Calculated properties

V_N in a TaN(001)/a-Al2O3/TaN(001) stack, depth in electrode 4.4 Å (from interface 1), coordination 6 Ta, sheet density 8.0×10¹³ cm⁻²; DFT (r2SCAN) (remark: one site in one model; includes a wider rearrangement of the stack; not checked against measurements); defect formation energy at the electrode Fermi level, referenced to N2 molecules 0.53 eV
amorphous multicomponent oxide with In, Ga and Zn cations in a mole ratio of 4:2:3, In atom (bonded to 5 O; to 6 O without the defect; 2.04 Å from the defect) at an O vacancy (charge +2; the missing O was bonded to 2 In, 1 Ga and 1 Zn; nearest metals In at 2.0 Å, Zn at 2.3 Å, Ga at 2.3 Å, In at 2.7 Å and In at 3.4 Å); HSE06 on r2SCAN geometries (remark: such values missed their lab check, which had only other elements; a learned potential made the glass; the structure isn't a minimum in HSE06); nuclear quadrupole interaction constant C_Q(¹¹⁵In) 293 MHz
InGaZnO4 quenched into the amorphous state at 270 K ps⁻¹, Zn atom (bonded to 4 O; 2.92 Å from the defect) at an O vacancy (charge +2; the missing O was bonded to 1 In and 3 Zn; nearest metals Zn at 1.9 Å, Zn at 2.1 Å, In at 2.6 Å, Zn at 2.9 Å and Ga at 3.3 Å); DFT (r2SCAN) (remark: such values missed their lab check; a learned potential made the glass; includes a lasting rearrangement of the glass); ⁶⁷Zn quadrupole coupling constant (C_Q) 21.2 MHz; quadrupolar asymmetry 0.88
the asymmetric 31° grain boundary (-1 1 -5)/(2 -1 4) in C54 TiSi2, with a the shortest axis and c the longest; DFT (r2SCAN); maximum interstitial hole radius, hole centre to nearest atom centre 2.13 Å
pristine RuAl(110), Cl atom (in Cl4W; bonded to W, and to 2 Ru of the surface) of reacted WCl6 (split into Cl4W (on Al and Ru) and 2 × Cl (on Al and Ru)), surface concentration Γ = 1.00 nm⁻²; r2SCAN+rVV10 (remark: other products may be lower); interatomic distance between bonded Cl and W atoms 2.67 Å; shortest adsorbate–surface Cl–Ru distance 2.52 Å; distance from Cl to the farthest surface Ru atom bonded to it 2.68 Å; perpendicular height above the outermost heavy atom of the adsorbate-free substrate 2.3 Å
HF-adsorbed bixbyite Y2O3(111) (6.2 HF/nm², initially bare), periodic surface cell, 1.94 nm² in area; r2SCAN+rVV10 (remark: a rebuilt layer, which a real surface needn't reach); shift of the vacuum level from the unmodified surface, relative to the potential deep in the slab -1.18 eV
β-trisilicon tetranitride, Ti(i) defect, net spin moment: 3 μB for charge +1, 2 μB for charge 0; HISS (remark: one charge is never the lowest (negative U); such values missed their lab check); relaxation energy in charge state +1, from the equilibrium geometry of charge state 0 0.82 eV; S (q = +1, from the q = 0 geometry) 13; effective harmonic phonon energy of the q = +1 potential energy curve in the +1/0 configuration coordinate diagram 55 meV; relaxation energy in charge state 0, from the equilibrium geometry of charge state +1 0.56 eV; S (q = 0, from the q = +1 geometry) 9.9; effective harmonic phonon energy of the q = 0 potential energy curve in the +1/0 configuration coordinate diagram 42 meV
hydrogen-covered GaN(0001), reaction GaCl(g) + H* → GaHCl* (insertion in a surface bond) at a surface Ga atom, 3/4 ML H, 1.05 nm² supercell; transition-state theory on r2SCAN+rVV10 (remark: not checked against measurements); common logarithm of the barrier-crossing frequency per free site, in s⁻¹, from the gas at 1 Torr and 700 °C 1.6; common logarithm of the barrier-crossing frequency per free site, in s⁻¹, from the gas at 1 Torr and 900 °C 1.7; common logarithm of the barrier-crossing frequency per free site, in s⁻¹, from the gas at 1 Torr and 1100 °C 1.8; log10 k_ads→TS (k in s⁻¹) at 700 °C 3.4; log10 k_ads→TS (k in s⁻¹) at 900 °C 5.0; log10 k_ads→TS (k in s⁻¹) at 1100 °C 6.2
NO on Pt(111); detailed balance with unit sticking on optB88-vdW//rev-vdW-DF2 (remark: the same calculation in rev-vdW-DF2 missed its lab check on binding energies); common logarithm of the desorption rate coefficient k_des in s⁻¹ at 200 °C -3.6; common logarithm of the desorption rate coefficient k_des in s⁻¹ at 300 °C -0.1; common logarithm of the desorption rate coefficient k_des in s⁻¹ at 400 °C 2.4
the Si adatom on Si-terminated MnP-type NiSi(101), top atoms shifted to the lowest form found in the cut's own cell; RPBE (remark: the same calculation in r2SCAN missed its lab check on pure metals' adatoms; a lower path may exist; this form of the face wouldn't be stable in equilibrium); migration barrier perpendicular to [010] 0.80 eV
amorphous Al2O3 surface bearing 7.2 OH groups per nm², MoO2Cl2 adsorbed on a full inhibitor layer of hexanethiol (bound by HexSH + OH* → C6H13S* + H2O; 4.5 per nm²), less one molecule per cell,, in-plane cell area 1.11 nm², pressure of the gas 10 Pa; transition-state theory on HSE06-D3(BJ)//r2SCAN+rVV10 (remark: not checked against measurements; one patch of a glass that a learned potential made; the slab has a lower form; with estimated vibrations); common logarithm of the fraction of sites occupied by the intact molecule at equilibrium at 400 °C, disregarding reactions -8.5
2H-tungsten(IV) selenide, Ti(W) defect, chemical potentials referenced to the elemental phases; hybrid DFT (HSE06) (remark: a lower state may be missing; a hybrid suits this metal reservoir poorly; not checked against measurements); defect formation energy at the valence band maximum (q = 0) -0.81 eV
SiO2(101) (α-cristobalite, single SiOH: 4.9 nm⁻²), C atom (in C8H21HfN2O2; bonded to 2 H, O and C; one of 2 alike) of the adsorbed product of the step O-Hf(NEtMe)3* + glycol → O-Hf(NEtMe)2(OCH2CH2OH)* + HNEtMe (earlier: Hf(NEtMe)4 binds at O-H and loses NEtMe as HNEtMe), surface concentration Γ = 0.61 nm⁻²; r2SCAN ΔSCF on r2SCAN+rVV10 geometries (remark: its lab check passed, but had no case like this; the product may have lower forms); C 1s XPS peak position on a binding-energy scale zeroed at the adsorbate-free surface's vacuum level and calibrated with one measured line 292.37 eV
loss of one H atom from adsorbed CH3CH(CH3)NCHC to the surface, forming CH3C(CH3)NCHC* and H*, on Si-terminated CoSi2(111); RPBE//rev-vdW-DF2; intrinsic activation energy of the surface step, from the adsorbed reactant 1.47 eV
the reaction MoO2I2* + AlH2* → AlH2I* + MoO2I* on Mo(110); r2SCAN+rVV10//rev-vdW-DF2 (remark: this method puts whole depositions too far uphill; a bond is so stretched that an adsorbate may be little more than its pieces); reaction energy at infinite separation of the adsorbed species -0.09 eV
gas-phase reaction Al(C2H5)2F → Al(C2H5)2 + F; a collision-limit estimate on ωB97M(2)//PBE0-D3(BJ) with Lindemann falloff (remark: not checked against measurements); upper-limit log10 k (k in s⁻¹) at 300 °C with 100 Pa of N2 as bath gas -43.8
w-Ga0.75Sc0.25N:Al with Al at 33.3% of cation sites, cell relaxed to zero stress, single Ga20Al16Sc12N48 SQS, lowest-energy polarization inversion path found with no imposed uniformity, 48 f.u.; HSE06 on r2SCAN+rVV10 geometries; calculated band-gap energy (at the transition state) 3.80 eV
dissociative electron attachment to gas-phase GeHF3 yielding H⁻ and GeF3; ωB97M-V//ωB97X-D3(BJ) (remark: not checked against measurements); thermodynamic threshold (T = 0 K) 2.80 eV
the reaction AlFI3* → AlFI2* + I* on Al/Ir-terminated IrAl(110); harmonic transition-state theory on RPBE//rev-vdW-DF2 (remark: the saddle has no imaginary mode on a rigid slab; the barrier may be too low, as DFT didn't follow the whole path); log10 of the backward rate constant in site⁻¹ s⁻¹ at 300 °C and unit coverages 6.7
N-adsorbed Cu(100) (θ = 15.8 N/nm², initially adsorbate-free surface), reaction 1/2 N2(g) → N(surface), periodic surface cell, 1.01 nm² in area; rev-vdW-DF2//r2SCAN+rVV10 (remark: r2SCAN+rVV10 missed its lab check; a rebuilt layer, which a real surface needn't reach); ΔE_r averaged over coverage from 0 to this value 0.86 eV; mean reaction energy between 11.8 nm⁻² and this coverage 0.94 eV
amorphous multicomponent oxide with In, Ga and Zn cations in a mole ratio of 1:3:6, O atom (neighbours Ga at 1.83 Å (which has 4 O), Zn at 1.95 Å (4 O), Zn at 1.95 Å (4 O)), melt-quench model no. 3, without defects, 1 eV smearing, energy calibration from the experimental ZnO peak position; r2SCAN with a full core hole (remark: such values missed their lab check; a learned potential made the glass); X-ray absorption onset E_onset at the O K edge (0.25 Mb criterion) 532.28 eV; centroid energy of the O K-edge absorption spectrum between 528 and 548 eV 538.68 eV; location of the 1st of 3 maxima in the O K-edge absorption cross-section 534.4 eV; position of the 2nd of 3 oxygen K-edge absorption peaks 536.1 eV; O K-edge XANES peak position (peak 3 of 3) 544.4 eV
amorphous In-Ga-Zn oxide (In:Ga:Zn = 4:1:1), O atom (neighbours Zn at 1.97 Å (which has 4 O), Zn at 2.06 Å (4 O), In at 2.13 Å (6 O), In at 2.14 Å (6 O)), defect-free, quenched sample 3, 1 eV broadening, energy scale calibrated to ZnO's measured peak; LAK with a full core hole on r2SCAN geometries (remark: not checked against measurements; a learned potential made the glass); O K-edge XAS peak cross-section (1st of 4 peaks) 0.87 Mb; O K-edge XAS peak cross-section (peak 2 of 4) 0.85 Mb; absolute height of the 3rd of 4 oxygen K-edge absorption peaks 0.69 Mb; σ_abs at the 4th of 4 O K-edge maxima 0.35 Mb
initially bare amorphous-phase HfO2 with 2.5 × 10¹⁴ S atoms/cm² incorporated in place of O, periodic surface cell, 1.20 nm² in area; RPBE//r2SCAN+rVV10 (remark: a rebuilt layer, which a real surface needn't reach; one patch of a glass that a learned potential made); shift of the vacuum level from the unmodified surface, relative to the potential deep in the slab 0.37 eV
Rh(111) with a terrace Br coverage of 1.0 nm⁻², etch step *RhBr + *Br → RhBr2(g) (the Rh is an adatom, and takes Br from the terrace), periodic surface cell, 0.99 nm² in area; rev-vdW-DF2//r2SCAN+rVV10 (remark: not checked against measurements; its electronic state is in doubt; r2SCAN+rVV10's magnetism here may be an artefact; the open-shell product is less sure); ΔE to the separated products 4.60 eV; E_des of the gaseous product 4.82 eV